First-principles data

cyclo[CH(SiI2)CHCHCHCH] adsorbed on Ni/Si-terminated NiSi(111) / rev-vdW-DF2 / nearest-neighbour I_ads–Si_surf distance: 2.80 Å / nearest-neighbour Si_ads–Ni_surf distance: 2.19 Å / nearest-neighbour C_ads–Si_surf distance: 1.91 Å / longest intra-adsorbate I-Si bond length: 2.66 Å / Si-C bond length of the adsorbed species: 1.90 Å / max. C-C bond length (adsorbate): 1.58 Å
atomic I on Si-terminated PtSi(011) (axes b < a < c) / rev-vdW-DF2 / nearest-neighbour I_ads–Si_surf distance: 2.47 Å
I2 adsorbed on Si-terminated NbSi2(10-12) / rev-vdW-DF2 (remark: some starts fell apart, so it may be short-lived) / nearest-neighbour I_ads–Si_surf distance: 2.87 Å / iodine–iodine bond length in the adsorbate: 2.91 Å
I(ads) as an atomic adsorbate on Si-terminated Mo₃Si(110) / rev-vdW-DF2 / nearest-neighbour I_ads–Si_surf distance: 2.71 Å / nearest-neighbour I_ads–Mo_surf distance: 2.95 Å
SiFI₃ adsorbate on the silicon-terminated (112) face of tetragonal-phase MoSi₂ / rev-vdW-DF2 (remark: an adsorbate has partly split) / nearest-neighbour I_ads–Si_surf distance: 2.59 Å / F-Si bond length of the adsorbed species: 1.63 Å / longest intra-adsorbate Si-I bond length: 3.09 Å
I(ads) as an atomic adsorbate on Si-terminated NiSi₂(111) / rev-vdW-DF2 / nearest-neighbour I_ads–Si_surf distance: 2.51 Å